DFT results

A surface In atom (bonded to 5 O, and to O of the adsorbate; 1.2 Å below the adsorbate-free surface's top heavy atom; one of 2 alike) beside reacted acetic acid (split into C2H3O2 (on In) and H (on O)) on bare (111) surface of cubic bixbyite In2O3 (coverage 0.56 per nm²) was studied in r2SCAN ΔSCF on r2SCAN+rVV10 geometries (remark: other products may be lower), where its core-level In 3d5/2 binding-energy shift (relative to the substrate's own line) equals 0.18 eV, its initial-state part of the In 3d5/2 shift (relative to the substrate's own line) equals 0.03 eV and its final-state (screening) part of the In 3d5/2 shift (relative to the substrate's own line) equals 0.15 eV. the Σ3(22-1)/(001)[1-10] asymmetric tilt GB in bcc Ta was studied in r2SCAN meta-GGA (remark: this method missed its lab check), where its grain boundary energy equals 0.902 J/m² and its excess volume per area equals 0.09 Å.